Computed values

r2SCAN run on additional Cl atom in a-W2C, results from individual cells averaged (remark: not checked against measurements; the glass itself settled at a saddle, which makes this unsure; a most stable site has a host atom moved to another place, and a lower one may have been missed; a site's energy may be too low, if the glass itself settled; a learned potential made the glass) finished: ZPE correction to the diffusion activation energy = -0.01 eV
r2SCAN run on additional N atom in a-Ti37Al27C36, results from individual cells averaged (remark: not checked against measurements; the glass itself settled at a site, which makes this unsure; a cell of the glass isn't fully settled; the settled glass's own saddles weren't calculated, which makes the barrier unsure; a most stable site has a host atom moved to another place, and a lower one may have been missed; a learned potential made the glass) finished: ZPE correction to the diffusion activation energy = -0.02 eV